Calculated properties

Formula & Symmetry & Theory & Remark & Highest phonon wavenumber at q = 0 (without LO–TO splitting) [cm-1] \\
\hline
Ag1 In1 Li1 Ta1 Te4 & P222 & PET-OMAD-S (machine-learned potential) & without LO-TO splitting & 385 \\
W3MoCu2Al10 & P4/mmm & EAM (force field) & without LO-TO splitting & 319 \\